formula  symmetry  system  functional  remark  electron affinity [eV]
In5AsSb4  I-4  (100) surface, 10.2 Å film  GAM  doubtful: the cells may differ in a second way, such as a distortion that only some of them made, so their differences needn't come from the stated change  3.82